Q: What does PBEsol give for Cr10WMo (#2) (remark: without LO-TO splitting)?
A: The highest zone-center phonon frequency is 350 cm-1.

Q: What does HSE06 give for C6H8Br2N2Ni (#13) (on the lattice of C6H8Cl2N2Ni)?
A: The theoretical smallest direct gap is 3.556 eV and the hole mass (harmonic mean over directions) is 3.170 m_e.

Task: estimate the PET-OMat-S+D3(BJ) (machine-learned potential) result for Zr5SSe9 (P3m1) (-1% biaxial strain in the (0001) plane).
Answer: volume 24 Å³/atom

Task: estimate the PBEsol result for HgGa2Te2Se2 (P1).
Answer: lowest optical phonon at the zone centre (negative if imaginary) 43.27 cm⁻¹

Task: estimate the rSCAN result for In2PdBr4Cl2 (#139) (remark: doubtful: it includes the strain energy of another functional's geometry).
Answer: formation energy -0.7 eV/atom

Q: What does PBEsol give for Ga2Fe5Si (#139) (-0.75% biaxial strain in the (001) plane)?
A: The volume is 11 Å³/atom.

Q: What does HSE06+D3 give for C12H12O4 (#12) (at 4.5 GPa)?
A: The theoretical band gap is 5.7 eV.

Q: What does PBEsol give for post-perovskite iron sesquioxide (-0.8% biaxial strain in the (001) plane)?
A: The net magnetic moment is 1.2 μB/atom.
When unstrained Fe2O3 (γ (maghemite), cubic) is measured, the saturation moment per atom is 0.48 μB.